formula & symmetry & method & formation energy from the elements [eV per atom] \\
\hline
InGaBi2 & C2/m & SevenNet-0 (machine-learned potential) & 0.03 \\